DD-PBE0 on HSE06 geometries gives the F–Nb complex (Fᵢ–Nb_Hf) in monoclinic hafnium(IV) oxide [P2₁/c] (charge -2, spin 1, about C1 symmetry, nucleus: Hf with 7 O at 2.00 to 2.32 Å, 3.8 Å from the atom with the most spin) (remark: hardly checked against measurements for such a metal; the isotropic part lacks core polarization) an isotropic hyperfine coupling constant of ¹⁷⁷Hf of 5.11 MHz and a ¹⁷⁷Hf dipolar HFC A_dip (A∥ = A_iso + 2A_dip) of 0.33 MHz.